Calculations on a (11-20)-oriented copper aluminum diselenide surface (space group R3m, rhombohedral) (5.9-Å-thick slab) with PBEsol yield an ionisation energy of 5.06 eV.
Calculations on a Zn(Mn) center (site 2 of 2) in Rb2Mn3O4 (space group P-1, triclinic) (1 of 12 replaced) with MS1 (remark: not the ground state; doubtful: it includes the strain energy of another functional's geometry) yield a substitutional energy of 0.30 eV.
With PBEsol, we obtain for a (010)-oriented wolframite-type scandium niobate surface (space group P2/c, monoclinic) (5.7-Å-thick slab) an ionisation energy of 7.42 eV.
Calculations on a (11-20)-oriented TaWMo2C4 surface (space group P3m1, trigonal) (7.3-Å-thick slab) with LDA (remark: doubtful: it includes the strain energy of another functional's geometry) yield a surface energy γ of 3.88 J m⁻².
Calculations on a Lu(Y) center in MgY2Rh4P3 (space group C222, orthorhombic) (1 of 6 replaced) with PBEsol (remark: doubtful: it relaxed to a cell whose proportions differ from the given one's by over 8%) yield a substitutional energy of 0.26 eV.
With r2SCAN, we obtain for La2CoAg (space group P2_1/m, monoclinic) a DOS within ~0.2 eV of E_F of 0.684 states/eV per atom.
With PBEsol, we obtain for a (11-20) slab of CaZrP2 (about 9 Å thick, orientation given in the ordered crystal's axes, with magnesium in place of the outermost calcium) a theoretical bandgap energy of 0.00 eV.
With HSE06, we obtain for a (0001) slab of AuCu2Sn4 (roughly 9 angstroms thick, using the ordered phase's crystallographic axes) a DOS within ~0.2 eV of E_F of 0.375 states/eV per atom.
Calculations on a (10-10)-oriented HfPdSi surface (space group P-62m, hexagonal) (18.9-Å-thick slab) with OFR2 (remark: doubtful: it includes the strain energy of another functional's geometry) yield a surface energy γ of 2.05 J m⁻².
Calculations on a S(P) center (site 1 of 2) in Al3P2Sb (space group P3m1, trigonal) (1 of 18 replaced) with LDA yield a theoretical width of the largest electronic gap close to E_F of 0.230 eV and a theoretical HOMO-LUMO energy gap ΔE_HL of 0.000 eV.
With OFR2, we obtain for Br substituting for Se in Sb2SeTe2 (space group Pnma) (1 in 8) a theoretical HOMO-LUMO energy gap ΔE_HL of 0.000 eV.
Calculations on D022 niobium trialuminide (space group I4/mmm, tetragonal) with r2SCAN+D3(BJ)-ATM+SOC yield a DOS within ~0.4 eV of E_F of 0.158 states/eV per atom.
Calculations on a Se(As) center in AgAsS (space group Pnma, orthorhombic) (1 of 8 replaced) with PBEsol (remark: doubtful) yield a substitutional energy of 0.60 eV.
With BEEF-vdW, we obtain for In3LaY2Ga3 (space group Amm2) a DOS within ~0.4 eV of E_F of 0.605 states/eV per atom and an energy relative to the composition-weighted average of InYGa and InLaGa in their P-62m forms of 4.310 meV atom⁻¹.
With PET-MAD-S 1.6 (machine-learned potential), we obtain for a neutral Vac(Al) center in TaCu2Al (space group P4mm, tetragonal) (32-atom supercell, referenced to the pure elements) a defect formation enthalpy ΔH_f of 2.47 eV.
Calculations on SrScAgSeTe2 (space group Cmcm, orthorhombic) with PET-OMAD-S+D3(BJ) (machine-learned potential) yield a lowest zone-center optical phonon frequency (negative if imaginary) of 46.76 cm⁻¹.